Simulation summary

When CaBiO2Cl(110) in P21/m (film thickness 10.2 Å) is calculated with LDA, the ionization energy is 6.5 eV.
We ran PBEsol on PtNi2Si4(11-20) in R-3m (film thickness 5.5 Å) and found that its surface energy is 1.7 J/m2.